Crystal  Symmetry  System  Method  Remark  Result
amorphous HfO<sub>2</sub> network  -  one triplet O2 molecule, static geometry at the minimum-energy site of one simulation cell, centre 2.08 Å from the closest atom of the guest-free glass, closest contact O···O = 2.29 Å  r2SCAN+rVV10  a learned potential made the glass; bonds of the glass change; the search can miss sites where the gas takes an electron or reacts; the gas is partly an ion, which semilocal DFT favours  Bader charge of the molecule -0.32 e; share of the free molecule's spin that stays on it 0.82; bond length in the molecule 1.250 Å; largest displacement of an atom of the glass 0.73 Å; strain energy of the glass 0.41 eV
low quartz (SiO<sub>2</sub>)  -  (F<sub>O</sub>–Mg<sub>Si</sub>) defect complex, minimum-energy configuration at every charge state  HSE06  the supercell may bias an open shell's anisotropy; not checked against measurements  change in formation energy at a hydrostatic volume change of -1.5% (charge 0) 52 meV; change in formation energy at a hydrostatic volume change of +1.5% (charge 0) -53 meV; change in formation energy at -2% biaxial strain in the (001) plane (charge 0) 81 meV; change in formation energy at -1% strain under uniaxial stress along [100] in the most favourable orientation (charge 0) 4 meV; change in formation energy at +1% strain under uniaxial stress along [100] in the most favourable orientation (charge 0) -47 meV
Ru(CH2CHCHCH2)(PhEt) adsorbed on Ru(0001) precovered with 7.5 NH per nm²  -  1.59 nm² cell, PhEt: ethylbenzene  r2SCAN+rVV10//rev-vdW-DF2  the same calculation in rev-vdW-DF2 missed its lab check on clean surfaces; an adsorbate's ring lies on the surface, and has nearly left its metal; a bond is so stretched that an adsorbate may be little more than its pieces; the layer has a lower arrangement that the search missed  change in adsorption energy from the clean surface (positive if weaker) 1.92 eV
hydroxylated (-111) surface of monoclinic ZrO<sub>2</sub> with 4.5 bridging OH groups per nm²  -  surface Zr atom (bonded to 6 O, and to C of the adsorbate; 1.8 Å below the adsorbate-free surface's top heavy atom) beside intact adsorbed AlEt3, at a coverage of 0.75/nm²  PBEsol ΔSCF on r2SCAN+rVV10 geometries  its lab check passed, but had no case like this; its calibration, in a metal, may not carry over; a bond of the surface opens; less sure, as electrons probably drifted into a level that the hole pulls down; less sure for a transition metal in a compound  core-level Zr 3d5/2 binding energy (from the vacuum level of the adsorbate-free surface, calibrated to one measured line) 185.79 eV
Si  -  (In<sub>Si</sub>–Ni<sub>i</sub>) defect complex, charge +1, atom: Si with 1 Ni at 2.32 Å, 3 Si at 2.33 to 2.36 Å and 1 In at 2.73 Å, 2.3 Å from the defect  PBEsol ΔSCF on r2SCAN geometries  such values missed their lab check; one k-point can split like atoms by about 0.3 eV; the frozen core may make Si's shifts 10 to 20% too large; less sure, as charge may have moved towards the hole  core-level Si 2p binding-energy shift (relative to the perfect crystal) 0.10 eV
Rh(100) surface with adsorbed Rh(acac)(CO)  -  acac: acetylacetonate  r2SCAN+rVV10//rev-vdW-DF2  the same calculation in rev-vdW-DF2 missed its lab check  formation energy (against Rh(s), CH4(g), H2O(g) and H2(g)) 5.30 eV
HfZrO<sub>4</sub>  Pc, monoclinic  (Ta<sub>Hf</sub>–H<sub>i</sub>) defect complex, polar orthorhombic phase, Hf and Zr in alternate (001) planes, charge -1, spin 1/2, about C1 symmetry, nucleus: H with 1 Ta at 1.82 Å, 1 Zr at 2.02 Å and 1 Hf at 2.44 Å, part of the defect, 1.82 Å from the atom with the most spin  DD-PBE0 on HSE06 geometries  -  isotropic ¹H hyperfine coupling a -23.8 MHz; axial ¹H hyperfine coupling b (A∥ = a + 2b) 7.60 MHz; net spin on the atom (in its Voronoi cell) 0.048 electrons
alpha-Al<sub>2</sub>O<sub>3</sub>  R-3c, rhombohedral  (Mg<sub>Al</sub>–Y<sub>Al</sub>) defect complex, minimum-energy configuration at every charge state  r2SCAN  not checked against measurements  relaxation volume (charge 0) 16.9 Å³